DFT results

bare NiAl(110) slab, MoO2Cl2 adsorbed, 0.92 nm² supercell, gas pressure 10 Pa by transition-state theory on r2SCAN+rVV10 (remark: not checked against measurements; a structure isn't fully relaxed) → log10 of the equilibrium fractional coverage of the molecular (non-dissociated) precursor state at 250 °C, ignoring its reactions 0.0
clean (111) facet of Cu, HfCl4 adsorbed on a full inhibitor layer of (dimethylamino)dimethyl(octyl)silane (bound by SiMe2(nOct)(NMe2) → SiC12H28N* + ½ H2; 1.3 per nm²), 1.48 nm² supercell, gas pressure 10 Pa by transition-state theory on r2SCAN+rVV10 (remark: not checked against measurements; with estimated vibrations) → log10 of the equilibrium fractional coverage of the molecular (non-dissociated) precursor state at 250 °C, ignoring its reactions -9.3
clean (110) facet of Mo, tricarbonyl(cycloheptatriene)molybdenum adsorbed on a full inhibitor layer of 3-hexyne (bound by hexyne → C6H9* + ½ H2; 3.3 per nm²), 1.54 nm² supercell, gas pressure 10 Pa by transition-state theory on optB88-vdW//r2SCAN+rVV10 (remark: not checked against measurements; with estimated vibrations) → log10 of the equilibrium fractional coverage of the molecular (non-dissociated) precursor state at 250 °C, ignoring its reactions -7.1
bare TiN(100) slab, bis(ethylcyclopentadienyl)ruthenium adsorbed on a full inhibitor layer of aniline (bound by aniline → C6H6N* + ½ H2; 4.5 per nm²), 1.78 nm² supercell, gas pressure 10 Pa by transition-state theory on r2SCAN+rVV10 (remark: not checked against measurements; with estimated vibrations) → log10 of the equilibrium fractional coverage of the molecular (non-dissociated) precursor state at 250 °C, ignoring its reactions -9.5
a-Al2O3 slab with 7.2 surface OH per nm², MoCl5 adsorbed on a full inhibitor layer of ethanethiol (bound by EtSH + OH* → C2H5S* + H2O; 4.5 per nm²), less one molecule per cell,, 1.11 nm² supercell, gas pressure 10 Pa by transition-state theory on rev-vdW-DF2//r2SCAN+rVV10 (remark: not checked against measurements; one patch of a glass that a learned potential made; the slab has a lower form; with estimated vibrations) → log10 of the equilibrium fractional coverage of the molecular (non-dissociated) precursor state at 400 °C, ignoring its reactions -5.0
clean (110) facet of W, tetrakis(ethylmethylamido)hafnium adsorbed on a full inhibitor layer of aniline (bound by aniline → C6H6N* + ½ H2; 2.0 per nm²), less one molecule per cell,, 1.48 nm² supercell, gas pressure 10 Pa by transition-state theory on rev-vdW-DF2//r2SCAN+rVV10 (remark: not checked against measurements; with estimated vibrations) → log10 of the equilibrium fractional coverage of the molecular (non-dissociated) precursor state at 250 °C, ignoring its reactions -4.2
dried amorphous SiO2, with strained, exposed Si and 1.4 free OH per nm², MoCl5 adsorbed on a full inhibitor layer of butanethiol (bound by BuSH → C4H9S* + H*; 0.7 per nm²), 1.45 nm² cell, gas at 10 Pa by transition-state theory on optB88-vdW//r2SCAN+rVV10 (remark: not checked against measurements; one patch of a glass that a learned potential made; the slab has a lower form; with estimated vibrations) → log10 of the equilibrium fractional coverage of the molecular (non-dissociated) precursor state at 400 °C, ignoring its reactions -7.6
monoclinic ZrO2(-111), hydroxylated (4.5 bridging OH per nm²), bis(ethylcyclopentadienyl)ruthenium adsorbed on a full inhibitor layer of bis(dimethylamino)dimethylsilane (bound by SiMe2(NMe2)2 + H* → SiC4H12N* + C2H7N; 2.3 per nm²), less one molecule per cell,, 1.33 nm² supercell, gas pressure 10 Pa by transition-state theory on ωB97M-V//r2SCAN+rVV10 (remark: not checked against measurements; with estimated vibrations) → log10 of the equilibrium fractional coverage of the molecular (non-dissociated) precursor state at 250 °C, ignoring its reactions -2.3
amorphous Si3N4 with 4.3 NH2 and 4.3 NH per nm², tetrakis(dimethylamido)hafnium adsorbed on a full inhibitor layer of dichlorodimethylsilane (bound by SiMe2Cl2 + H* → SiC2H6Cl* + HCl; 2.6 per nm²), 1.16 nm² cell, gas at 10 Pa by transition-state theory on ωB97M-V//r2SCAN+rVV10 (remark: not checked against measurements; one patch of a glass that a learned potential made; the slab has a lower form; with estimated vibrations) → log10 of the equilibrium fractional coverage of the molecular (non-dissociated) precursor state at 250 °C, ignoring its reactions -7.6
clean (0001) facet of Ru, tricarbonyl(trimethylenemethane)ruthenium adsorbed on a full inhibitor layer of N,N-dimethylaniline (bound by PhNMe2 → C8H10N* + ½ H2; 1.9 per nm²), less one molecule per cell,, 1.57 nm² supercell, gas pressure 10 Pa by transition-state theory on optB88-vdW//r2SCAN+rVV10 (remark: not checked against measurements; with estimated vibrations) → log10 of the equilibrium fractional coverage of the molecular (non-dissociated) precursor state at 250 °C, ignoring its reactions -6.4
a-Ta2O5 slab with 4.7 surface OH per nm², MoOCl4 adsorbed, 1.27 nm² supercell, gas pressure 10 Pa by transition-state theory on HSE06-D3(BJ)//r2SCAN+rVV10 (remark: not checked against measurements; includes a surface proton's move; one patch of a glass that a learned potential made; the slab has a lower form) → log10 of the equilibrium fractional coverage of the molecular (non-dissociated) precursor state at 250 °C, ignoring its reactions 0.0
amorphous TiO2 with 4.1 OH per nm², tetrakis(dimethylamido)hafnium adsorbed on a full inhibitor layer of 3-hexyne (bound by hexyne + H* → C6H11*; 2.7 per nm²), 1.46 nm² cell, gas at 10 Pa by transition-state theory on optB88-vdW//r2SCAN+rVV10 (remark: not checked against measurements; one patch of a glass that a learned potential made; with estimated vibrations) → log10 of the equilibrium fractional coverage of the molecular (non-dissociated) precursor state at 250 °C, ignoring its reactions -7.0
bare Co(0001), HfCl4 adsorbed on a full inhibitor layer of acetylacetone (enol) (bound by Hacac → C5H7O2* + ½ H2; 2.7 per nm²), less one molecule per cell,, 1.47 nm² cell, gas at 10 Pa by transition-state theory on optB88-vdW//r2SCAN+rVV10 (remark: not checked against measurements; with estimated vibrations) → log10 of the equilibrium fractional coverage of the molecular (non-dissociated) precursor state at 250 °C, ignoring its reactions 0.0
Cu2O(100) with 5.6 bridging OH per nm² (a model of copper's native oxide), dicarbonyl(cyclopentadienyl)(ethyl)ruthenium adsorbed, 1.43 nm² cell, gas at 10 Pa by transition-state theory on HSE06-D3(BJ)//r2SCAN+rVV10 (remark: not checked against measurements) → log10 of the equilibrium fractional coverage of the molecular (non-dissociated) precursor state at 250 °C, ignoring its reactions -5.7
a-HfO2 slab with 6.7 surface OH per nm², HfCl4 adsorbed on a full inhibitor layer of benzenethiol (bound by PhSH + OH* → C6H5S* + H2O; 4.2 per nm²), less one molecule per cell,, 1.19 nm² supercell, gas pressure 10 Pa by transition-state theory on rev-vdW-DF2//r2SCAN+rVV10 (remark: not checked against measurements; one patch of a glass that a learned potential made; with estimated vibrations) → log10 of the equilibrium fractional coverage of the molecular (non-dissociated) precursor state at 250 °C, ignoring its reactions -6.0
Si0.5Ge0.5(100)-(2×1), with one Cl on each dimer atom, GeH4 adsorbed, 1.22 nm² cell, gas at 10 Pa by transition-state theory on r2SCAN+rVV10 (remark: not checked against measurements; one random arrangement of the alloy) → log10 of the equilibrium fractional coverage of the molecular (non-dissociated) precursor state at 250 °C, ignoring its reactions -8.6